crystal & symmetry & system & theory & remark & energy of formation [eV] \\
\hline
In$_{4}$Ga$_{3}$As$_{6}$Sb & R3m & V$_{\mathrm{Ga}}$ (q = 0) defect (next to 3 As and 1 Sb), supercell size: 42 atoms, reference: pure elements & HSE06 & doubtful: it includes the strain energy of another functional's geometry & 3.8 \\
ordered Ge$_{0.75}$Si$_{0.25}$ & P3 & V$_{\mathrm{Si}}$ (q = 0) defect (site 2 of 3), Ge-rich case, periodic cell with 72 atoms & r²SCAN+SOC & doubtful: it includes the strain energy of another functional's geometry & 2.7 \\
Ti$_{6}$N & P-31m & V$_{\mathrm{Ti}}$ (q = 0) defect, N-rich case, periodic cell with 28 atoms & PET-OMAD-S (machine-learned potential) & - & 2.0 \\
PtBiSb & P2$_{1}$3 & Bi$_{\mathrm{Pt}}$ (q = 0) defect, supercell size: 24 atoms, reference: pure elements & r²SCAN+D3(BJ)-ATM+SOC & doubtful: it includes the strain energy of another functional's geometry & 2.8 \\
KBiS$_{2}$ & P-3m1 & V$_{\mathrm{Bi}}$ (q = 0) defect, supercell size: 36 atoms, reference: pure elements & HSE06 & doubtful: it includes the strain energy of another functional's geometry & 5.1 \\
Sn$_{5}$GeSe$_{6}$ & C2/m & V$_{\mathrm{Se}}$ (q = 0) defect (site 1 of 2), supercell size: 36 atoms, reference: pure elements & LDA & doubtful: it includes the strain energy of another functional's geometry & 2.2 \\
Ba$_{2}$Sc$_{2}$O$_{5}$ & Ima2 & V$_{\mathrm{O}}$ (q = 0) defect (6-fold site), supercell size: 36 atoms, reference: pure elements & r2SCAN & - & 6.7 \\
Ta5NbW3Ru3 & Pm & neutral Ru vacancy (site 1 of 3), 24-atom cell, from the pure elements & vdW-DF3-opt1 & doubtful: it includes the strain energy of another functional's geometry & 3.1 \\